Calculated properties

Ba₂HfO₄ in No. 139 was studied in BLYP, where its formation energy per atom equals -3.42 eV per atom. Within DFT (LDA), PtS₂O₈ in No. 12 is found to have a formation energy per atom of -1.30 eV per atom. KGaSe₂ in No. 122 was studied in MS2 (remark: doubtful: it includes the strain energy of another functional's geometry), where its formation energy per atom equals -0.98 eV per atom. Within AM05, BaAuZn in Cmcm (remark: doubtful: it includes the strain energy of another functional's geometry) is found to have a formation energy per atom of -0.38 eV per atom. Within OFR2, BaRh₃Zn₂ in No. 191 (remark: doubtful: it includes the strain energy of another functional's geometry) is found to have a formation energy per atom of -0.30 eV per atom. Within DFT (LDA), Hf₄Ni₃Au in No. 6 (remark: doubtful: it includes the strain energy of another functional's geometry) is found to have a formation energy per atom of -0.49 eV per atom. Sr₂LuO₃F in No. 129 was studied in DFT (LDA) (remark: doubtful: it includes the strain energy of another functional's geometry), where its formation energy per atom equals -3.53 eV per atom. Se₂F in No. 12 was studied in SevenNet-l3i5+D3(BJ) (machine-learned potential), where its formation energy per atom equals -0.60 eV per atom. Within r2SCAN+D3(BJ), SbS3 in Cmcm is found to have a formation energy per atom of -0.10 eV per atom. MgCdPd4Ga2 in P4/mmm was studied in DFT-HSE06 (remark: doubtful: it includes the strain energy of another functional's geometry), where its formation energy per atom equals -0.75 eV per atom. Within optPBE-vdW, Ta₆CP₅ in No. 38 is found to have a formation energy per atom of -0.30 eV per atom. HfFeHg₄ in No. 216 was studied in SevenNet-l3i5 (machine-learned potential), where its formation energy per atom equals 0.59 eV per atom.